a free-standing (100) film of 6 cation layers cut from monoclinic (P21/c) ZrO2, with 2 HCl taken up on each face per 28 Å² cell by r2SCAN+rVV10 (remark: not checked against measurements; sensitive to the arrangement of H; the k-mesh can miss a band edge) => electron affinity (from the bulk band edge, mean of both faces) 4.50 eV
polar o-phase (Pca21) Hf0.5Zr0.5O2 (011) film with 8 layers of metal ions and vacuum on both sides, polar axis along c, alternating Hf and Zr planes, 5 H2O adsorbed per 37 Å² surface cell on each side by r2SCAN+rVV10 (remark: not checked against measurements; some molecules are loosely bound and turn easily; sensitive to the arrangement of H; the k-mesh can miss a band edge) => electron affinity (from the bulk band edge, polarization's positive face) 0.54 eV, electron affinity (from the bulk band edge, polarization's negative face) 3.30 eV